First-principles data

[r2SCAN+rVV10] C14H8Mn2N12W (P-1): modulus of rigidity = 11.2 GPa, Young's modulus of elasticity = 28.6 GPa, Poisson's ratio = 0.27, volumetric mass density = 2.22 g cm⁻³, K = 19.9 GPa, universal elastic anisotropy (AU) = 1.7
[r2SCAN+rVV10] manganese gallium chromium telluride (MnGaCr2Te6) (R3): modulus of rigidity = 23.7 GPa, Young's modulus of elasticity = 62.6 GPa, Poisson's ratio = 0.32, volumetric mass density = 6.34 g cm⁻³, K = 58.8 GPa, universal elastic anisotropy (AU) = 0.11
[r2SCAN+rVV10] α-Bi2O2(SeO3): modulus of rigidity = 25.2 GPa, Young's modulus of elasticity = 64.9 GPa, Poisson's ratio = 0.29, volumetric mass density = 7.61 g cm⁻³, K = 50.0 GPa, universal elastic anisotropy (AU) = 0.47
[r2SCAN] intermetallic V4Mo3Ir (P4/mmm): modulus of rigidity = 107 GPa, Young's modulus of elasticity = 281 GPa, Poisson's ratio = 0.32, volumetric mass density = 10.1 g cm⁻³, K = 255 GPa, universal elastic anisotropy (AU) = 0.37
[r2SCAN+rVV10] silver tin selenide (AgSn4Se5) (I4/m): modulus of rigidity = 22.7 GPa, Young's modulus of elasticity = 60.5 GPa, Poisson's ratio = 0.33, volumetric mass density = 6.46 g cm⁻³, K = 60.1 GPa, universal elastic anisotropy (AU) = 1.4
[r2SCAN] intermetallic Sr2MgZn2 (Immm): modulus of rigidity = 15.4 GPa, Young's modulus of elasticity = 39.5 GPa, Poisson's ratio = 0.28, volumetric mass density = 3.80 g cm⁻³, K = 29.9 GPa, universal elastic anisotropy (AU) = 0.54
[r2SCAN] LaLuO3 (Pnma): modulus of rigidity = 74.7 GPa, Young's modulus of elasticity = 193 GPa, Poisson's ratio = 0.29, volumetric mass density = 8.21 g cm⁻³, K = 154 GPa, universal elastic anisotropy (AU) = 0.04
[r2SCAN] intermetallic Ti2Co3Ga (P-3m1): modulus of rigidity = 101 GPa, Young's modulus of elasticity = 256 GPa, Poisson's ratio = 0.26, volumetric mass density = 7.53 g cm⁻³, K = 178 GPa, universal elastic anisotropy (AU) = 0.16